Simulation summary

Task: estimate the DFT (r2SCAN) result for ScCr3S6 (R3).
Answer: density 3.61 g/cm³, energy above competing phases 49 meV/atom and cohesive energy 4.51 eV/atom

Q: What does hybrid DFT (HSE06) give for MgCl2·H2O (P21)?
A: The calculated band gap is 6.77 eV.

Task: estimate the DFT (PBE) result for Mg2VB6 (R-3m).
Answer: magnetic moment 0.00 μB per atom

Q: What does DFT (r2SCAN) give for Pa2As3 (P4/nmm)?
A: The volume is 22.8 Å³ per atom.

Q: What does HSE06+D3 give for Y2ZnTe4 (Fd-3m)?
A: The magnetic moment is 0.00 μB per atom.

Q: What does hybrid DFT (HSE06) give for Ca3AsBr3 (Pm-3m)?
A: The calculated band gap is 2.53 eV.

Q: What does DFT (r2SCAN) give for Rb2RaF4 (Pbam)?
A: The formation energy is -3.33 eV per atom.

Q: What does the learned potential PET-OMATPES, at its own relaxed structure and not DFT's give for UMnC2 (Pnma)?
A: The volume in a learned potential, at its own relaxed structure is 11.83 Å³ per atom, the formation energy in a learned potential, at its own relaxed structures is -0.220 eV per atom and the energy above rivals in a learned potential, at its own relaxed structures is 25 meV per atom.